Simulation summary

Task: estimate the LDA result for CsRe2P2 (I4/mmm).
Answer: theoretical bandgap energy 0.00 eV

Task: estimate the r2SCAN+rVV10 result for ordered Si3.5Ge0.5C3 (R3m) (at 3 gigapascals).
Answer: theoretical bandgap energy 0.00 eV

Q: What does PW91 give for ScB2P3 (Cmcm)?
A: The theoretical bandgap energy is 0.00 eV.

Task: estimate the GLLB-SC result for ZrCl4 (P2/c).
Answer: theoretical bandgap energy 6.01 eV

Q: What does r2SCAN give for Pb2BiTaO6 (Amm2) (+3.38% [001]/[100] shear strain)?
A: The theoretical bandgap energy is 2.03 eV.

Task: estimate the vdW-DF-cx result for NbMoS3 (P21/m).
Answer: theoretical bandgap energy 0.00 eV

Task: estimate the LDA result for Cr3Co3Ir2 (P-6m2) ((0001) plane strained biaxially by +1.6%, remaining dimensions unchanged).
Answer: theoretical bandgap energy 0.00 eV

Q: What does PBEsol give for ordered Mg0.5Zn0.5Se (R3m)?
A: The theoretical bandgap energy is 1.56 eV.

Q: What does PBEsol give for ordered MgSe0.75S0.25 (Pm-3m) (+3.6% [001]/[110] shear strain)?
A: The theoretical bandgap energy is 1.78 eV.

Task: estimate the PBE result for ordered Sn0.5Ge0.5Te (P4/mmm) (+2% biaxial strain parallel to (100)).
Answer: theoretical bandgap energy 0.00 eV

Task: estimate the revTPSS result for SrSnTi2Se6 (P4/mmm) (at 6 gigapascals).
Answer: theoretical bandgap energy 0.00 eV

Task: estimate the HSE06 result for Pb4SnSe5 (I4/mmm).
Answer: theoretical bandgap energy 0.50 eV

Task: estimate the MS2 result for YAlO3 (R32) (+1% biaxial strain parallel to (0001)).
Answer: theoretical bandgap energy 4.34 eV

Task: estimate the r2SCAN result for YRu2P2 (I4/mmm) (+2% strain along [001], no Poisson relaxation).
Answer: theoretical bandgap energy 0.00 eV

In experiments on SnO2 (P42/mnm), the band gap is 3.7 eV (rutile).
Task: estimate the LDA result for rutile SnO2.
Answer: theoretical bandgap energy 0.46 eV

Task: estimate the HSE06 result for ordered Sn0.5Ge0.5BiSbS4 (P2) (remark: doubtful: the step to a band edge, which was taken from another method's bands, may not hold here).
Answer: theoretical bandgap energy 0.00 eV

Measurements on GeTe (amorphous) find an optical gap of 0.7 eV (amorphous).
Task: estimate the PBEsol result for beta-GeTe.
Answer: theoretical bandgap energy 0.20 eV

When Cu2O (cuprite, Pn-3m) at ambient pressure is measured, the band gap is 2.1 eV.
Task: estimate the GW (G₀W₀@PBEsol) result for Cu2O (Pn-3m) (at 6 GPa).
Answer: theoretical bandgap energy 1.13 eV

Task: estimate the mBJ result for In3P2As (I-4m2).
Answer: theoretical bandgap energy 1.03 eV

Task: estimate the r2SCAN+D3(BJ) result for AlB7N8 (Fmm2).
Answer: theoretical bandgap energy 4.29 eV

Q: What does r2SCAN give for ordered Sr0.5Ca0.5AlO3 (P4/mmm)?
A: The theoretical bandgap energy is 0.00 eV.

Q: What does PBEsol give for NbMoN2 (P3m1) (+1.5% [1-100]/[0001] shear strain)?
A: The theoretical bandgap energy is 0.00 eV.

Q: What does RPBE+D3 give for ordered Sn0.5Ge0.5Se2 (P-3m1) (+4.5% [0001]/[1-100] shear strain)?
A: The theoretical bandgap energy is 0.00 eV.

Q: What does LDA (VWN) give for EuLi2Ag3 (Cmmm)?
A: The theoretical bandgap energy is 0.00 eV.

Experiment gives SrTiO3 (Pm-3m) a band gap of 3.2 eV (bulk).
Task: estimate the r2SCAN result for tausonite (SrTiO3).
Answer: theoretical bandgap energy 2.41 eV

When Ba0.5Sr0.5TiO3 (alloy, Pm-3m) is measured, the optical gap is 3.05 eV (film, spin-coated at 5500 rpm on Si, annealed at 850 C, Tauc plot from reflectance).
Task: estimate the PBEsol result for ordered Ba0.5Sr0.5TiO3 (P4mm).
Answer: theoretical bandgap energy 1.84 eV

Task: estimate the PBEsol result for ordered TiSi0.5Ge0.5 (P2/m) (+3% biaxial strain parallel to (001)).
Answer: theoretical bandgap energy 0.00 eV

Q: What does AM05 give for Ag2PbGeTe4 (Ama2) (-0.8% biaxial strain parallel to (001))?
A: The theoretical bandgap energy is 0.40 eV.

Q: What does HSE06@PBE give for chalcopyrite-type LiPN2 (-1% biaxial strain parallel to (001))?
A: The theoretical bandgap energy is 5.09 eV.

Q: What does PW91 give for an ultrathin sheet of ordered Sn0.5Ge0.5S0.5Se0.5?
A: The theoretical bandgap energy is 0.91 eV.

Task: estimate the mBJ result for YLuO3 (P-3m1) (keeping the LaLuO3 lattice).
Answer: theoretical bandgap energy 5.52 eV

Q: What does HSE06 give for ScInGa2N4 (Pm)?
A: The theoretical bandgap energy is 2.51 eV.